Computed values

According to EAM (force field), Ta3W4Ag in Pm (remark: without LO-TO splitting) has an ω_max(Γ) of 205 1/cm.
According to DFT (PBE), layered LiRhO2 has a C33 of 149.8 GPa, a C44 of 30.71 GPa, a Hill-averaged Poisson ratio of 0.322, a polycrystalline longitudinal elastic wave velocity v_l of 5.439 km s⁻¹, a S-wave velocity of the polycrystalline material of 2.789 km s⁻¹ and a Debye temperature from elastic constants of 435.0 K.
At the DFT (PBE) level, rock-salt YAs in Fm-3m (-1.5% uniaxial strain along [001]) shows a density of states N(E) averaged over approximately E_F ± 0.2 eV of 0.111 states/eV per atom, a strain-induced change in total energy of 3.206 meV per atom and a longitudinal stress in uniaxial tension (+) or compression (−) of -2.825 GPa.
According to PBE+U, Ni6OF11 in Amm2 has an a-axis length of 9.283 angstrom, a length of lattice vector b of 6.693 angstrom and a unit-cell edge length c of 6.646 angstrom.
According to DFT (PBEsol), trigonal Ag3 Au1 In4 in P3m1 (+1.6% uniaxial strain along [0001]) has a mean lateral strain ε_lat of -0.734 %.
According to DFT (PBEsol), orthorhombic Cd2 S2 Se1 Zn1 in Imm2 (+1% uniaxial strain along [100]) has an atomic volume of 24.0 Å³ per atom.
At the SevenNet-l3i5 (machine-learned potential) level, monoclinic Al4 Ga1 In1 N6 in Cm shows an incompressibility of 177 GPa.
According to PET-OMat-S (machine-learned potential), monoclinic Mn1 S2 Zn1 in Cm has an E_form of -0.68 eV per atom.